Calculated properties

Calculations on RbAlP (C2/m) (+1.6% uniaxial strain along [010], other dimensions held) with DFT (r2SCAN) yield a hole mass (harmonic mean over directions) of 0.473 m_e, an energy relative to the unstrained cell of 1.510 meV/atom and a uniaxial stress, positive in tension of 1.171 GPa.
With SOGGA11, we obtain for C4H2N10O7 (Pc, no. 7) a hole mass (harmonic mean over directions) of 3.774 m_e.
Calculations on KRb3Li4Te4 (I4mm, no. 107) (under biaxial strain of -1% in the (001) plane) with GLLB-SC (remark: doubtful) yield a hole mass (harmonic mean over directions) of 0.914 m_e.
Calculations on silver aluminum disulfide (P4_2/m, no. 84) with DFT (PBEsol) yield a hole mass (harmonic mean over directions) of 0.793 m_e, a shear modulus (Hill average) of 5.81 GPa, a Young's modulus (Hill average) of 14.56 GPa, an elastic constant C11 of 15.66 GPa and an elastic constant C12 of 0.38 GPa.